Computed values

1. aminated monoclinic HfO₂(001) with 3.8 × 10¹⁴ cm⁻² bridging NH₂ and 3.8 × 10¹⁴ cm⁻² bridging OH, C atom (bonded to 3 F and C; one of 2 alike) of intact adsorbed hexafluoroacetylacetone (enol), θ = 0.95 nm⁻²: r²SCAN ΔSCF on r²SCAN+rVV10 geometries (remark: not checked against measurements; the surface is metastable, as it has a lower form; at best metastable, as a reacted form is lower; a bond of the surface opens) carbon 1s core-level shift relative to C bonded to 3 F and C in hexafluoroacetylacetone vapour, averaged over 2 such atoms -2.55 eV, initial-state part of the C 1s shift (relative to C bonded to 3 F and C in gaseous Hhfac, a mean over 2 such atoms) -1.36 eV, final-state (screening) part of the C 1s shift (relative to C bonded to 3 F and C in gaseous Hhfac, a mean over 2 such atoms) -1.19 eV
2. pristine TiN(100), C atom (in C9H21O3Ti; bonded to H, O and 2 C; one of 3 alike) of the adsorbed product of the step Ti(OiPr)4 → Ti(OiPr)3* + OiPr*, θ = 0.86 nm⁻²: RPBE ΔSCF on r²SCAN+rVV10 geometries (remark: not checked against measurements; not fully relaxed in its magnetic state; the product may have lower forms; the hole is probably overscreened in this small cell) core-level C 1s binding-energy shift (relative to C bonded to H, O and 2 C in gaseous Ti(OiPr)4, after adding the adsorbate-free surface's work function) -1.35 eV